When AuCu2Zn in P4/mmm, tetragonal is calculated with r2SCAN meta-GGA, the length of lattice vector a is 3.802 Å and the c-axis lattice parameter is 3.747 Å.
We ran r²SCAN+SOC on the (010) surface of Ti2AgAl3 in Cmmm (6.2 Å film) and found that its electronic density of states near the Fermi level (within about 0.2 eV) is 0.953 states/eV per atom.
When Na3Ba2SrAsSb2 in Amm2, orthorhombic is calculated with HSE06 hybrid DFT, the mean Sr–neighbor distance (11 nearest neighbors) is 3.650 Å.
When Ti4Mn4Co4SnGe3 in P-43m is calculated with SOGGA, the enthalpy of formation is -0.48 eV/atom.
We ran r2SCAN meta-GGA on TaNb2MoW2 in C2/m, monoclinic and found that its mean Mo–neighbor distance (8 nearest neighbors) is 2.784 Å and its mean W–neighbor distance (8 nearest neighbors) is 2.796 Å.
We ran MVS on the neutral In(Zn) defect in ScInZnSe3 in Cmcm, orthorhombic (supercell size: 36 atoms) and found that its computed largest gap near EF is 1.257 eV and its computed energy gap between occupied and unoccupied states is 0.000 eV.
When Co2PdPt in P-1, triclinic is calculated with PET-OMat-S (machine-learned potential), the incompressibility is 181 GPa.
When the (001) surface of Ba2IrO3 in Immm (13.3 Å film) is calculated with BEEF-vdW (remark: doubtful: it includes the strain energy of another functional's geometry), the surface formation energy is 0.51 J/m2.
We ran DFT (PBEsol) on a (100)-oriented surface of La2ScGe2 in P4/mbm, tetragonal (t_film = 14.9 Å) and found that its surface formation energy is 1.34 J/m2.
When In substituting for Si in Zr2Rh3Si in R-3m (1 in 4) is calculated with r²SCAN+SOC, the electronic density of states near the Fermi level (within about 0.4 eV) is 0.621 states/eV per atom.
When the B(C) defect (site 3 of 3) in Hf3Zr2C3N2 in Cm, monoclinic (1-in-9 replacement) is calculated with r2SCAN meta-GGA, the length of lattice vector a is 5.674 Å, the lattice constant b is 3.277 Å, the c-axis lattice parameter is 13.54 Å, the average distance from the dopant site to its 6 nearest neighbors is 2.337 Å and the relative change in mean atomic volume is 0.778 %.
When B20 PtAl in P213 is calculated with HSEsol, the electronic density of states near the Fermi level (within about 0.4 eV) is 0.172 states/eV per atom.
When a neutral Ge vacancy in Mg2GeSiO6 in P21/c (40-atom cell) is calculated with PBEsol+SOC, the net spin magnetization integrated over the cell is 4 Bohr magnetons, the highest spin moment of any atom is 0.446 Bohr magnetons and the maximum absolute m_orb over all atomic sites is 0.003 Bohr magnetons.
We ran PBEsol+DMFT on the O(P) defect in LaNiP in P63/mmc, hexagonal (1-in-12 replacement) and found that its largest long-lived d-shell local moment in the paramagnetic state is 0.050 Bohr magnetons and its maximum short-time (τ = 0) d-shell moment is 0.998 Bohr magnetons.
When the neutral H(i) defect in Ti4MnSe8 in I-4m2, tetragonal (supercell size: 26 atoms) is calculated with HSE06 hybrid DFT, the electronic density of states near the Fermi level (within about 0.4 eV) is 0.078 states/eV per atom, the spin polarisation of the electronic states near the Fermi level is 69.60 %, the net spin magnetization integrated over the cell is 13 Bohr magnetons and the highest spin moment of any atom is 4.352 Bohr magnetons.
When the Ge(Bi) defect in Ca5Bi3 in P63/mcm, hexagonal (1-in-12 replacement) is calculated with r²SCAN+SOC (remark: doubtful: it includes the strain energy of another functional's geometry), the substitutional energy is 0.66 eV.
When the As(Si) defect in Sr2Ir2GaSi in P4mm, tetragonal (1-in-4 replacement) is calculated with mBEEF, the electronic density of states near the Fermi level (within about 0.4 eV) is 0.479 states/eV per atom.
We ran BLYP on a (100)-oriented surface of Fe3Co2Pt4 in C2/m, monoclinic (t_film = 7.9 Å) (remark: doubtful: it includes the strain energy of another functional's geometry) and found that its surface formation energy is 1.63 J/m2.
When the Ni(Ag) defect (site 1 of 3) in PdAu2Ag5 in Pbam, orthorhombic (doped with 10% nickel) is calculated with vdW-DF3-opt1, the electronic density of states near the Fermi level (within about 0.4 eV) is 0.451 states/eV per atom.
When the neutral V(Se) defect (4-fold site) in potassium pentaselenide in C2/m, monoclinic (supercell size: 28 atoms) is calculated with HSE06 hybrid DFT, the computed largest gap near EF is 1.175 eV and the computed energy gap between occupied and unoccupied states is 0.000 eV.
When a (10-10)-oriented surface of IrGa2 in P-62m, hexagonal (t_film = 12.3 Å) is calculated with DFT (PBEsol), the vacuum work function is 4.77 eV.
We ran HSE06 hybrid DFT on a neutral Bi-on-Co antisite in BiCoO3 in Pnma (40-atom cell) and found that its net spin magnetization integrated over the cell is 0.000 Bohr magnetons and its highest spin moment of any atom is 0.029 Bohr magnetons.
When a (010)-oriented surface of Sc6As5Se in C2/m, monoclinic (t_film = 5.7 Å) is calculated with DFT (PBEsol), the vacuum work function is 4.06 eV.
When a (010)-oriented surface of In5PAsSb3 in Imm2, orthorhombic (t_film = 8.9 Å) is calculated with PET-OMAD-S (machine-learned potential), the surface formation energy is 0.45 J/m2.